Simulation summary

[r2SCAN+rVV10] rutile-phase TiO₂ containing 1 La and 1 Sb in place of Ti atoms per 8 formula units, minimum-energy configuration among those examined, no residual stress, sp. gr. C2, rutile parent-cell axes (a ≤ b) (remark: not checked against measurements; the rutile cell is partly reconstructed; functionals give different forms of the rutile cell; the cell is polar, so this may be a frozen ferroelectric's response; undoped rutile TiO2 comes out much too soft; includes local shifts around the defects): ionic polarization P_ion (nominal charges) = 7.3 μC/cm²
[PBE0-D3(BJ)/SMD//B3LYP-D4] aqueous cleavage of the Ge-S bond of Ge(OH)3-SGeH3 (a cluster model of sulfur-passivated germanium) by OH⁻, microsolvated by 3 extra waters, 1 mol/L etchant, associative route (remark: this method missed its lab check): Gibbs energy of activation at 25 °C taken as the largest increase from the reactants or any preceding minimum = 48.8 kJ mol⁻¹, log10 of the reaction rate per bond in 1/s from the Eyring equation at 25 °C with 1 M etchant = 4.2
[r2SCAN-D4//ωB97X-D3(BJ)] gas-phase dissociative ionization e⁻ + Ga(allyl)Me → Ga(allyl) + CH3⁺ + 2 e⁻ (remark: not checked against measurements): thermochemical threshold E_th(0 K) = 11.26 eV
[LAK on r2SCAN geometries] amorphous InGaZnO4 (cooled at 3 K/ps), Ga atom (bonded to 4 O; 3.78 Å from the defect) at interstitial H (charge -1; as H on metal; nearest metals In at 1.8 Å, Ga at 2.1 Å, Ga at 2.6 Å, Ga at 2.8 Å and Ga at 2.8 Å) (remark: such values missed their lab check; a learned potential made the glass; usually not the lowest form at this charge; includes a lasting rearrangement of the glass): nuclear quadrupole coupling constant C_Q of ⁷¹Ga = 16.6 MHz
[HSE06] wurtzite zinc oxide, As_{O} center, charge +1, spin 1, about C1 symmetry, nucleus: As with 4 Zn at 2.35 to 2.47 Å, part of the defect and with the most spin (remark: the isotropic part lacks core polarization; in a test radical the isotropic part was over 25% off the all-electron value): smallest-magnitude principal value of the ⁷⁵As hyperfine tensor = 19.5 MHz, intermediate-magnitude principal value of the ⁷⁵As hyperfine tensor = 22.1 MHz, largest-magnitude principal value of the ⁷⁵As hyperfine tensor = -313 MHz
[r2SCAN] α-gallium nitride, Va_{Ga}-O_{N} associate, charge -2, Cs symmetry, local vibrational mode: the only one, in a phonon gap (remark: its lab check passed, but had no case like this): harmonic vibrational wavenumber = 357 1/cm
[DD-RSH-CAM] tetragonal germanium dioxide, Cl_{O} center (remark: a further charge may be stable; this method missed its lab check): highest stable charge state = 1 e, q_min (lowest stable charge state) = 0.00 e
[r2SCAN ΔSCF on r2SCAN+rVV10 geometries] clean (0001) face of Al₂O₃ in the alpha phase, C atom (bonded to 3 H and Si; one of 3 alike) of intact adsorbed SiMe3Cl, coverage = 0.73/nm2 (remark: not checked against measurements; at best metastable, as a reacted form is lower): C 1s XPS chemical shift vs. C bonded to 3 H and one Si in gas-phase TMCS = -0.39 eV, initial-state part of the C 1s shift (relative to C bonded to 3 H and Si in gaseous SiMe3Cl) = 0.52 eV, final-state (screening) part of the C 1s shift (relative to C bonded to 3 H and Si in gaseous SiMe3Cl) = -0.91 eV
[PBE0-D3(BJ)] gas-phase reaction NiCl2(OMe2) → NiCl2 + Me2O: initial-state Ni-O bond length for the ligand that is lost = 2.020 angstrom, total Wiberg-Mayer bond order to the dissociating ligand = 0.21, relaxed force constant of the breaking bond = 104 N/m, atoms-in-molecules (AIM) charge on the leaving ligand in the reactant = 0.08 e, electronic bond dissociation energy without fragment relaxation = 106 kJ mol⁻¹
[PBEsol] P-for-Rh substitution at the Σ5 (310)[001] symmetric tilt grain boundary in RhAl of CsCl type, A = 0.84 nm² per solute (remark: not checked against measurements; the solute relaxes over 1 Å off that site): solute binding energy at the most stable site relative to a substitutional site in bulk RhAl, negative if bound = -2.35 eV
[optB88-vdW//r2SCAN+rVV10] bare Mo(110) slab, reaction MoOCl4 → MoOCl3* + Cl* at a full inhibitor layer of butylphosphonic acid (bound by BuPO3H2 → PC4H10O3* + ½ H2; 5.9 per nm²), in-plane cell area 1.54 nm² (remark: not checked against measurements; from a constrained structure, not a true saddle; the adsorbed precursor is ionized, so this holds only at about one per cell): energy barrier with respect to the adsorbed state = 7.30 eV
[RPBE//rev-vdW-DF2] the reaction CCO* → CO* + C* on Ir(211): energy barrier for the surface reaction from the adsorbed initial state = 0.14 eV
[rev-vdW-DF2] otherwise H-covered Si(001)-2×1, band of the symmetric Si-H stretch of SiH3 bonded to Si (one mode per cell) at the reacting site after the step Si2H6(g) → Si2H5* + H* (at the two atoms of one dimer (bare Si and bare Ge)), 2.4 nm² cell (remark: the product may have lower forms): ω_harm = 2128 1/cm
[PBE0-D3(BJ)] gas-phase reaction CH3C(CH2)NCH2 → CH3CCH + CH2NH (remark: not checked against measurements): reaction enthalpy at 298 K = 165.7 kJ mol⁻¹, entropy of reaction at 298 K and 1 bar = 158 J/(mol K)
[scalar-relativistic r2SCAN] an isolated pair of neutral Be and C atoms, lowest electronic state found, classical scattering by the repulsive part of the potential, C striking Be at rest, by laboratory energy (remark: not checked against measurements): S_n at 233 eV = 103 eV Å², S_n at 700 eV = 132 eV Å², S_n at 2333 eV = 148 eV Å², S_n at 6998 eV = 125 eV Å²
[r2SCAN-D4//PBE0-D3(BJ)] the gas-phase reaction InBr3 + H2S → InBr2(SH) + HBr (remark: not checked against measurements; the saddle lies below the separated products; the barrier from the reactants' complex may be much higher): enthalpy of activation at 298 K (one step, relative to separated reactants) = 2.2 kJ mol⁻¹